Simulation summary

## tetragonal Zr₄CoPd (P4/mmm, no. 123)
r2SCAN results
lattice parameter a: 3.268 Å
unit-cell parameter c: 10.88 Å
volumetric mass density: 7.579 g/cm3
mean nearest-neighbour distance: 2.852 Å

## orthorhombic In₄Ga₂NPSb₄ (Pmm2, no. 25)
PET-OMat-S (machine-learned potential) results
volume: 28.4 Å³/atom

## trigonal Pb₅CdS₅Se (P3m1, no. 156)
HSE06 results
calculated energy gap: 0.97 eV

## tetragonal Ba₄MgTe₅ (I4/mmm, no. 139)
HSE06 results
formation energy from the elements: -1.74 eV per atom

## monoclinic Sc₃TlIn₂Te₆ (C2/m, no. 12)
MS2 results
remark: doubtful: it includes the strain energy of another functional's geometry
formation energy from the elements: -0.89 eV per atom

## orthorhombic TaMoAuPt (Pmmm, no. 47), at the lattice parameters of TaMoRhPt
MN12-SX results
DOS within ~0.2 eV of EF: 0.579 states/eV per atom
average electron speed at the Fermi level: 6.048 10⁵ m/s

## tetragonal ordered BaSe₀.₅Te₀.₅ (P4/mmm, no. 123)
r²SCAN0 results
volume: 40.2 Å³/atom

## orthorhombic RaAlInTe₄ (I222, no. 23), uniaxial [100] strain of +2.4%
PET-MAD-S 1.6 (machine-learned potential) results
volume: 39.7 Å³/atom

## rhombohedral ordered Sr₀.₂₅Ca₀.₇₅S (R3̄m, no. 166)
SevenNet-0 (machine-learned potential) results
second-order elastic constant C44: 33.77 GPa
isotropic Poisson ratio (VRH): 0.272
vL (polycrystal): 5.798 km/s
transverse sound velocity vt of the polycrystalline aggregate: 3.246 km/s
elastic Debye temperature θD: 370.8 K

## orthorhombic CdBeSSe (Pmn2₁, no. 31), +2.4% biaxial strain parallel to (001)
TASK results
calculated energy gap: 3.39 eV

## monoclinic Sr₅AsP₇ (Cm, no. 8)
HSE06 results
calculated energy gap: 1.75 eV

## 1T-vanadium diselenide, +1.6% biaxial strain parallel to (0001), zero out-of-plane strain
HSE06+D3(BJ) results
calculated energy gap: 0.00 eV

## cubic AlN (aluminum nitride) (Fm3̄m, no. 225), external pressure of 15 GPa
r2SCAN results
calculated energy gap: 5.88 eV
expt.: AlN (wurtzite, P63mc) at ambient pressure: band gap 6.2 eV (300 K, direct)

## orthorhombic ordered Al₀.₅In₀.₅P₀.₂₅As₀.₂₅Sb₀.₅ (Fmm2, no. 42)
PBEsol results
volume: 27.7 Å³/atom

## cubic TiNiCuAl (F4̄3m, no. 216), +1% biaxial strain parallel to (001), zero out-of-plane strain
PBEsol results
calculated energy gap: 0.00 eV

## Na5Sn2 (R-3m)
PBEsol results
formation energy from the elements: -0.19 eV per atom